Computed values

The etch step (*O)SiF3 + HF(g) + NH3(g) → *OH + NH3(g) + SiF4(g) (HF breaking the last Si-O back bond, with NH3 as the proton's relay; once the site has reacted with 2 HF) on α-cristobalite SiO2(101) surface with a coverage of 4.9 F/nm² (A_cell = 1.63 nm²) was studied in r2SCAN+rVV10, where its change in zero-point energy from isolated reactants to isolated products equals 0.08 eV.
Within DLPNO-CCSD(T)/CBS//B3LYP-D4 plus ωB97M-V/SMD solvation, the SiH3-SiH3/OH⁻ etch reaction (silicon cluster model, Si-Si bond breaking, aqueous) (associative pathway, 2 additional explicit waters, etchant concentration 1 mol/L) (remark: this method missed its lab check) is found to have a Gibbs free energy barrier at 25 °C (largest rise from the reactants or any preceding minimum) of 42.2 kJ mol⁻¹ and a log10 of the pseudo-first-order Eyring rate constant per bond in s⁻¹ at 25 °C and 1 mol/L etchant of 5.4.
Within r2SCAN+rVV10, the reaction SbH3(g) → SbH2* + H* (dissociative adsorption; SbH2 goes to the Ge adatom and H to the Ge rest atom) at an adatom and the nearest rest atom (bare Ge and bare Ge) on adatom-reconstructed clean Ge(111)-2×2 (in-plane supercell area 1.66 nm²) is found to have a new Sb-Ge bond length in the product of 2.67 Å and a new H-Ge bond length in the product of 1.54 Å.
the dissociation of adsorbed N2O into adsorbed N2 and O on CO-precovered Ir(111) (7.8 CO per nm²) (slab cell with a surface area of 1.03 nm²) was studied in harmonic transition-state theory on r2SCAN+rVV10//rev-vdW-DF2 (remark: the same calculation in rev-vdW-DF2 missed its lab check on clean surfaces' barriers; the layer rearranges into a higher form than its reference, and a lower one may exist), where its log10 k_fwd (s⁻¹) at 200 °C equals 12.6, its log10 k_fwd (s⁻¹) at 300 °C equals 12.7 and its log10 k_fwd (s⁻¹) at 400 °C equals 12.7.
Within ωB97X-D3(BJ), the reactant complex of the gas-phase abstraction Cu(hfac)(cod) + OH → Cu(cyclo[CH2CH2CHCHCH2CHCHCH])(hfac) + H2O (doublet; cod: 1,5-cyclooctadiene, hfac: hexafluoroacetylacetonate) is found to have a S − S(separated reactants) at 298 K and 1 bar of -146.4 J/(mol K), an internuclear distance R(Cu–O) of the additional bond between the two reactant fragments of 1.82 Å, a Mayer bond order for the additional inter-reactant Cu-O bond of 1.04, a net Hirshfeld charge on the first reactant moiety of 0.35 e and a Nα − Nβ on the first reactant fragment of 0.83.
Within HSE, an aluminum–tungsten defect pair (AlHf–WHf) in HfZrO4 (space group Pc) (alloy with ordered site occupancies, energetically preferred defect structure taken separately for each charge) (remark: the supercell may bias an open shell's anisotropy; not checked against measurements) is found to have a linear strain dependence of the formation energy under in-plane biaxial tension on (001), defect charge -1, Fermi level pinned at the valence band edge of 89 meV/% and a first derivative of the defect formation energy with respect to tensile strain, [100] uniaxial stress, q = -1, Fermi level pinned at the top of the valence band of 20 meV/%.
An In atom (bonded to 6 O; 3.19 Å from the defect) at an O vacancy holding two H (charge +2; as one H on metal and a hydroxyl; the missing O was bonded to 1 In and 2 Ga; nearest metals Ga at 2.0 Å, Ga at 2.1 Å, In at 2.4 Å, In at 3.0 Å and Ga at 3.7 Å) in a-In-Ga-O (cation ratio In:Ga = 2:1) was studied in HSE06 on r2SCAN geometries (remark: such values missed their lab check, which had only other elements; a learned potential made the glass; the sign means little, as η is near 1), where its ¹¹⁵In quadrupolar coupling constant C_Q equals 279 MHz.
Within r2SCAN+rVV10, a free-standing (101) slab of tetragonal (P42/nmc) ZrO2 with 6 cation layers (indexed with a = 3.6 Å, b = 3.6 Å, c = 5.2 Å, no adsorbates, Ba-doped in the first cation layer, 1 Ba on Zr sites and 1 O vacancy per 45 Å² cell) (remark: not checked against measurements) is found to have a layer-resolved mean bond-vector change on doping, cation layer 1 from the dopant side of 0.60 Å, a layer-resolved mean bond-vector change on doping, cation layer 2 from the dopant side of 0.24 Å, a layer-resolved mean bond-vector change on doping, cation layer 3 from the dopant side of 0.06 Å, a layer-resolved mean bond-vector change on doping, cation layer 4 from the dopant side of 0.01 Å, a layer-resolved mean bond-vector change on doping, cation layer 5 from the dopant side of 0.01 Å and a layer-resolved mean bond-vector change on doping, cation layer 6 from the dopant side of 0.01 Å.
Within r2SCAN ΔSCF on r2SCAN+rVV10 geometries, a C atom (in C4H10AlO3; bonded to 3 H and C) of the adsorbed product of the step O-AlEt2* + O3 → O-AlEt(CH2CH2-OOOH)* (earlier: AlEt3 monomer binds at O-H and loses Et as C2H6) on hydroxylated α-Al2O3(0001) (15.3 bridging OH/nm²) (surface concentration Γ = 0.73 nm⁻²) (remark: not checked against measurements; the product may have lower forms) is found to have a C 1s chemical shift ΔEb against C with 3 H and one C as neighbours in a free triethylaluminium (TEAl) molecule of -1.78 eV, an initial-state contribution to the C 1s core-level shift relative to C bonded to 3 H and C in gaseous AlEt3 of -0.94 eV and a CLS_FS of C 1s with respect to C bonded to 3 H and C in gaseous AlEt3 of -0.84 eV.
Au on Mg's site in Mg3CdTe4 (space group P-43m) (an ordered alloy) was studied in r2SCAN+rVV10 with HSE06 band edges (remark: this method missed its lab check), where its most positive stable charge equals 1 e and its lowest stable defect charge state equals -1 e.
calcium-doped zinc blende ZnS, 8.33 at.% on the cation sublattice (cell and ions relaxed to zero stress, single Zn44Ca4S48 SQS cell) was studied in GGA-PBEsol (remark: not checked against measurements), where its unit-cell dimension a equals 5.423 Å.
Within r²SCAN, an SnS-type monolayer of SnGeSeTe (Ge and Te above, Sn and Se below) (in a form with the cell's two metals shifted opposite ways, on the polar form's lattice) (remark: not checked against measurements) is found to have an energy referenced to the polar state of 121.59 meV per 4-atom cell.
Within r2SCAN+rVV10//rev-vdW-DF2, Cu(hfac)(cod) adsorbed on Al-terminated θ-CuAl2(001) precovered with 3.8 C2H5 per nm² (1.83 nm² cell, cod: 1,5-cyclooctadiene, hfac: hexafluoroacetylacetonate) (remark: the same calculation in rev-vdW-DF2 missed its lab check on clean surfaces; the layer rearranges into a higher form than its reference, and a lower one may exist; an adsorbed state may be short-lived; it may split as it lands; a bond is so stretched that an adsorbate may be little more than its pieces; the clean surface was searched harder than the layer; it binds differently on the clean surface) is found to have an E_ads − E_ads(clean surface), positive if weaker of 0.26 eV.
A surface O atom (bonded to H and 2 Zn, and to Pt of the adsorbate; donating an H bond to O; 0.1 Å below the adsorbate-free surface's top heavy atom) beside intact adsorbed Pt(MeCp)Me3 on amorphous InGaZnO4 with 6.9 OH per nm² (coverage 0.86 per nm²) was studied in r2SCAN on r2SCAN+rVV10 geometries (remark: one small patch, and a learned potential made the glass; the surface is metastable, as it has a lower form; partly dissociated, with a bond stretched by over 18%; a bond of the surface opens), where its net Bader charge of the oxygen atom in the ground state equals -1.27 e and its Bader charge on O in the core-hole state, including the charge of the hole equals -1.04 e.
Within LC-ωPBE-D3(BJ)/SMD//B3LYP-D4, the aqueous oxidation of the Ge-H bond of Ge(GeH3)3-H (a cluster model of germanium) by ClO⁻ (3 further explicit waters, etchant at 1 mol/L, one-step oxidation) (remark: this method missed its lab check; B3LYP-D4 and ωB97M-V disagree, so the saddle may be misplaced; only the oxidant's O transfer was searched, and its Cl transfer may be much faster; ωB97M-V's barriers for Ge and SiGe are far above those from measured etch rates) is found to have a Gibbs free energy barrier at 25 °C (largest rise from the reactants or any preceding minimum) of 130.0 kJ mol⁻¹ and a log10 of the pseudo-first-order Eyring rate constant per bond in s⁻¹ at 25 °C and 1 mol/L etchant of -10.0.
The reaction HCl(g) → HCl(surface, split or whole) on Cu2O(111) (initially clean) + 7.3 HCl(ads) per nm² (1.24 nm² slab cell) was studied in r2SCAN+rVV10 (remark: not checked against measurements; a rebuilt layer, which a real surface needn't reach), where its integral reaction energy at this coverage, averaged from zero coverage equals -1.56 eV and its incremental reaction energy, averaged from 4.8 per nm² up to this coverage equals -1.03 eV.
A Ga atom (bonded to 5 O; 3.60 Å from the defect) at interstitial H (charge -1; as H on metal; nearest metals Zn at 1.6 Å, Zn at 1.7 Å, Zn at 2.3 Å, Zn at 2.5 Å and Ga at 2.9 Å) in amorphous Ga-Zn oxide (Ga:Zn = 1:2) was studied in r²SCAN (remark: such values missed their lab check; a learned potential made the glass; usually not the lowest form at this charge; the sign means little, as η is near 1), where its ⁷¹Ga C_Q equals -25.6 MHz and its electric-field-gradient (EFG) asymmetry η equals 0.95.
Within transition-state theory on RPBE//r2SCAN+rVV10, the reaction H2(g) + Cl* → H* + HCl(g) (exchange with a surface group; the molecule's H atom bonds to the surface group's Cl atom, and the rest of the molecule stays on the surface) at a surface Ga atom on otherwise clean GaP(001) 2×4 surface with mixed dimers (a neighbouring P is H-terminated, 2.36 nm² supercell) (remark: not checked against measurements) is found to have a log10(r/s⁻¹) per free site from the gas at 1 Torr and 400 °C of -7.5, a log10(r/s⁻¹) per free site from the gas at 1 Torr and 550 °C of -5.5 and a log10(r/s⁻¹) per free site from the gas at 1 Torr and 700 °C of -4.1.
Within r2SCAN-D4//ωB97X-D3(BJ), the gas-phase dissociative ionization e⁻ + Se(NH2)(OtBu) → Se(OtBu) + NH2⁺ + 2 e⁻ (remark: not checked against measurements) is found to have a 0 K thermochemical threshold energy of 13.48 eV.
Within rev-vdW-DF2, subsurface Si interstitial in Nb(110) (1.6 silicon atoms per nm², in the most stable of the sites lying 2.15 to 4.3 Å under the surface) (remark: metastable, as a structure with a displaced host atom lies lower) is found to have a maximum host-atom displacement of 0.73 Å and an energy penalty for host lattice deformation of 3.16 eV.
Within DD-PBE0 on HSE06 geometries, As on Ga's site next to B on Ga's site in zinc-blende GaAs (space group F-43m) (charge +1, spin 1/2, about Cs symmetry, nucleus: As with 1 B at 2.13 Å, 2 Ga at 2.51 Å and 1 As at 2.65 Å, with the most spin) is found to have a ⁷⁵As NQCC of 96.7 MHz and an integrated spin magnetization in the atom's Voronoi volume of 0.240 electrons.
Within HSE, a cobalt-for-silicon substitution (CoSi) in β-SiC (3C polytype, charge -1, spin 2, about D2d symmetry, nucleus: Co with 4 C at 1.99 Å, part of the defect and with the most spin) (remark: transition-metal guests' couplings missed their lab check; the orbital term is left out, and may be large) is found to have a cobalt-59 hyperfine interaction tensor eigenvalue closest to zero of -10.0 MHz, a principal component of A(⁵⁹Co) with intermediate magnitude of -133 MHz, a cobalt-59 hyperfine interaction tensor eigenvalue of greatest magnitude of -133 MHz and a core contribution to the ⁵⁹Co Fermi-contact hyperfine constant of -165 MHz.
Within optB88-vdW//rev-vdW-DF2, F_ad on the Al/Ru-terminated (110) facet of RuAl (remark: the same calculation in rev-vdW-DF2 missed its lab check) is found to have a binding energy to the surface (negative if bound) of -4.78 eV and an E_form using HF gas and H2 gas as references of -0.98 eV.
t-phase Hf0.5Zr0.5O2 (space group P42/nmc) with 6.25 cation% Si and 6.25 cation% Ce (cell and ions relaxed to zero stress, single Hf14Zr14Si2Ce2O64 SQS cell) was studied in r2SCAN+rVV10 (remark: the tetragonal cell is distorted, and is tetragonal only on average; the cell is held, and may deform if free), where its mean Z* of Si equals 3.88 e, its mean Z* of Hf equals 5.29 e, its mean Z* of Zr equals 5.38 e, its mean Z* of Ce equals 5.40 e and its mean Z* of O equals -2.62 e.